Computed values

## Hf2CuGe (hafnium copper germanide), (010)-oriented film, ~8 Å thick, indexed on the ordered crystal's axes, outermost Cu replaced by Au
mBEEF results
N(E) within ~0.2 eV of EF: 0.749 states/eV per atom

## LuNbO4 (lutetium niobium oxide) [C2/m, no. 12], (110)-oriented surface, t_film = 11.3 Å
N12 results
CBM depth below vacuum: 2.66 eV

## Hf-Ti-Mo-Co compound HfTiMoCo [F-43m, no. 216]
MS-B86bl results
remark: doubtful: it includes the strain energy of another functional's geometry
heat of formation: -0.22 eV/atom

## Pt-Ag-Zn compound Pt12AgZn3 [P4/mmm, no. 123], neutral Pt vacancy (V_Pt) (site 3 of 5), 32-atom supercell, referenced to the pure elements
DFT-PBEsol results
formation enthalpy: 1.47 eV

## Ca2NH [R-3m, no. 166], (11-20)-oriented surface, t_film = 7.1 Å
r2SCAN+rVV10 results
CBM depth below vacuum: 1.49 eV

## InCrS3 (indium chromium sulfide) [Cmc21, no. 36], free-standing 2D crystal, 2-layer
DFT-r2SCAN results
net spin moment: 0.60 μ_B/atom

## ordered Al0.25In0.75O [Amm2, no. 38]
DFT-HSE06 results
heat of formation: -1.69 eV/atom

## alpha-cristobalite SiO2 [P41212], (001) surface, 12.3 Å film
DFT-r2SCAN results
CBM depth below vacuum: 3.95 eV
measured: SiO2 (phase not stated): electron affinity = 0.9 eV

## ordered Hf0.5Zr0.5Ga [I41md, no. 109]
TM results
calculated Eg: 0.00 eV

## Mg-La-Sn compound MgLa2Sn9 [P4/mmm, no. 123], neutral Sn vacancy (V_Sn) (site 2 of 4), 24-atom simulation cell
DFT-PBEsol results
N(E) within ~0.4 eV of EF: 0.547 states/eV per atom

## Li2O [Pnma], (001) surface, 11.7 Å film
rev-vdW-DF2 results
CBM depth below vacuum: 1.51 eV

## Cu3CoMo4Nb4Ti4 [P-43m, no. 215]
DFT-r2SCAN results
remark: doubtful: it includes the strain energy of another functional's geometry
E_mix (ref. TiNbMoCo and TiNbMoCu, both F-43m): -5.046 meV/atom

## TaTi2Sn2Se10 [C2/m], sheet, 1 layer
rVV10 results
electron work function: 5.63 eV

## Ta2V3Mo [R-3m], Cr substituting for V, 1 in 12
r2SCAN+rVV10 results
remark: doubtful: the average over energy may be far from the value at the Fermi level itself, and can even change the other way
N(E) within ~0.4 eV of EF: 0.536 states/eV per atom

## Co7Cu [Fm-3m], Au substituting for Cu, 1 in 4
DFT-PBEsol results
substitution energy E_sub: 0.47 eV

## W3MoC2 [P2/m], neutral H interstitial, 36-atom cell, from the pure elements
DFT-HSE06 results
remark: doubtful: it includes the strain energy of another functional's geometry
formation enthalpy: 0.51 eV

## Sc2I3 (scandium iodide) [C2/m, no. 12], neutral I vacancy (V_I) (site 1 of 3), 30-atom simulation cell
r2SCAN+D3(BJ) results
mean outward displacement of first-shell atoms from the defect site: 0.013 Å
largest displacement of a host atom: 0.211 Å

## Ba2TiNbO6 (barium titanium niobium oxide) [Fm-3m, no. 225], neutral H interstitial defect (H_i), 30-atom simulation cell
MS-B86bl results
N(E) within ~0.4 eV of EF: 0.252 states/eV per atom

## Zr2Ni2GaSb (zirconium nickel gallium antimonide) [I-42d, no. 122]
DFT-HSE06 results
volume: 17.8 Å^3/atom

## Sc3Ti5N8 [R-3m], O substituting for N (next to 3 Sc and 3 Ti), 12.5% O
PBEsol+DMFT results
largest screened d-shell local moment in the paramagnetic phase: 0.114 Bohr magnetons
largest instantaneous d-shell magnetic moment: 1.418 Bohr magnetons

## La6Sn2Te3S [P-1]
DFT-r2SCAN results
N(E) within ~0.4 eV of EF: 0.397 states/eV per atom

## Rb2NiSb2 (rubidium nickel antimonide) [Cmcm, no. 63], (100)-oriented surface, t_film = 7.3 Å
DFT (LDA) results
remark: doubtful: it includes the strain energy of another functional's geometry
E_surf: 0.20 J m⁻²

## BaSrHfSe4 [Pm]
DFT-HSE06 results
volume: 32.5 Å^3/atom

## high-pressure clinoenstatite (MgSiO3) [C2/c, no. 15]
PBEsol+SOC results
calculated largest spacing between adjacent energy levels near the Fermi level: 4.699 eV
calculated gap between the highest occupied and lowest unoccupied levels: 4.699 eV
measured: MgSiO3 (enstatite, Pbca): band gap = 8.8 eV (300 K, normal-incidence specular reflectance)

## L21 SnPd2Ti, substitutional Pt on the Pd site (Pt_Pd), 1 in every 16 substituted
r2SCAN+rVV10 results
substitution energy E_sub: -0.22 eV

## ordered Hf0.75Ti0.25O2 [Immm, no. 71]
MACE-MPA-0 (machine-learned potential) results
volume: 12.2 Å^3/atom

## Cu3Au-type Pt3V
optB88-vdW results
N(E) within ~0.4 eV of EF: 1.069 states/eV per atom
spin polarisation in the vicinity of the Fermi level: 63.86 %
maximum atom-resolved spin moment: 1.400 Bohr magnetons
measured: Pt3V (phase not stated): ordered moment = 1 μB (for V, 1.7 K, atomically ordered)

## HfMoSn2Se8 [C2/m]
DFT-PBEsol results
remark: not the ground state; doubtful: it includes the strain energy of another functional's geometry
heat of formation: -0.51 eV/atom

## Fe-Co-Pd-Ni compound Fe3CoPd2Ni6 [Pm, no. 6], substitutional Mn on the Fe site (Mn_Fe) (next to 9 Ni and 3 Pd), 1 in every 6 substituted
DFT-HSE06 results
N(E) within ~0.4 eV of EF: 0.217 states/eV per atom
spin polarisation in the vicinity of the Fermi level: -9.28 %
total spin moment per cell: 36.09 Bohr magnetons
maximum atom-resolved spin moment: 4.122 Bohr magnetons

## Hf3AuN [Pm-3m], neutral Au vacancy, 40-atom cell, from the pure elements
MACE-MPA-0 (machine-learned potential) results
formation enthalpy: 4.01 eV

## Cu2HgSnTe4 [I-42m], Ge substituting for Hg, 1 in 4
DFT-r2SCAN results
remark: doubtful
substitution energy E_sub: 0.89 eV

## Nb-Pd-Ag compound NbPd5Ag2 [I4/mmm, no. 139]
DFT-HSE06 results
N(E) within ~0.4 eV of EF: 0.337 states/eV per atom